First-principles data

crystal & symmetry & system & method & result \\
\hline
Ga$_2$O$_6$ScY & P2$_1$/c, No. 14 & (001) biaxial strain, ε = -2% & PBEsol & a-axis length 5.200 angstrom; length of lattice vector b 5.186 angstrom; lattice parameter c 9.851 angstrom; theoretical density 5.347 g cm⁻³; nearest-neighbor distance averaged over all atoms 1.896 angstrom; shortest O nearest-neighbour distance 1.824 angstrom \\
half-Heusler IrMnSb & - & ε = +2.4% along [001], all other strain components zero & revPBE & computed energy band gap 0.00 eV \\